At the EV93 level, GaAl2P3 in Cc (-2% uniaxial strain along [100]) shows a conduction-band effective mass of 0.40 m_0.

According to r2SCAN, Ag4Cd2SnGeS8 in Pm, No. 6 (pressurized to 1.5 GPa) has a cell volume per atom of 23.2 A^3/atom.